Simulation summary

At the RPBE level, zinc-blende Sn0.5Ge0.5 shows a shear modulus (VRH average) of 28.23 GPa, a VRH-averaged elastic modulus E of 69.11 GPa, a C11 of 69.32 GPa, a C12 of 27.95 GPa and a C44 of 34.77 GPa.
According to GGA-PBEsol, hexagonal BaCNa4S in P-6m2, No. 187 has a volume of 25.0 Å^3/atom.
According to PET-OMAD-S (machine-learned potential), MgPb4S3Se2 in Cm (remark: without LO-TO splitting) has an ω_max(Γ) of 224 cm-1.
According to LAK, a two-dimensional crystal of PSi (strained -1% along both in-plane axes) has a direction-averaged hole mass mh (harmonic mean) of 1.766 m0.
According to SevenNet-l3i5+D3(BJ) (machine-learned potential), orthorhombic Hf2O6PbSr in Pmm2, No. 25 has a compression modulus of 152 GPa.
At the GW (G0W0 from PBE) level, orthorhombic O4ScTa in Cmmm, No. 65 shows a calculated Eg^dir of 4.010 eV.
At the GGA-PBE level, trigonal ordered AlP0.5As0.5 in P3m1, No. 156 (under biaxial strain of +3% in the (0001) plane) shows a cell parameter a of 4.082 Å, a length of lattice vector c of 6.429 Å, a ρ of 2.861 g/cm³, a nearest-neighbor distance averaged over all atoms of 2.438 Å, a distance from arsenic to the closest atom in its first coordination shell of 2.493 Å and a d_max from As to its first coordination shell of 2.497 Å.
According to GGA-PBEsol, rhombohedral BiLiO3 in R-3c, No. 167 has a calculated Eg^dir of 0.348 eV. When BiLiO3 (Pccn) is measured, the optical gap is 1.63 eV (diffuse reflectance).
At the r²SCAN level, rhombohedral BrCs2F in R-3m, No. 166 (remark: without LO-TO splitting) shows an ω_max(Γ) of 152 cm-1.
At the Stillinger-Weber (force field) level, wurtzite CdS in P6_3mc, No. 186 (under biaxial strain of -1.6% in the (0001) plane) shows a strain energy of 5.644 meV/atom and an avg. in-plane stress (+ = tension) of -2.330 GPa.
According to MACE-MPA-0 (machine-learned potential), CaTaNb2O6 in Amm2 has a formation energy from the elements of -2.38 eV atom⁻¹.
According to GGA-PBEsol, trigonal ordered Ge0.75Si0.25 in P3m1, No. 156 has a volume of 22.1 Å^3/atom.
At the PET-OMat-S (machine-learned potential) level, tetragonal C2Cd2Co3Ni3 in P-4m2, No. 115 shows a compression modulus of 192 GPa.
According to PET-OMat-S (machine-learned potential), trigonal MgSeTe3Zn3 in P3m1, No. 156 (at 3 GPa) has a volume of 27.4 Å^3/atom.
At the PET-OMat-S (machine-learned potential) level, tetragonal H2Zr shows a C44 of 22.85 GPa, an isotropic Poisson ratio (VRH) of 0.414, a polycrystalline longitudinal sound velocity of 5.382 km/s, a transverse elastic wave velocity in the polycrystal of 2.059 km/s and an elastic Debye temperature θD of 332.5 K.
At the HSE06@PBE level, tetragonal CaO6SrZr2 in I-42m, No. 121 shows a calculated Eg^dir of 5.665 eV.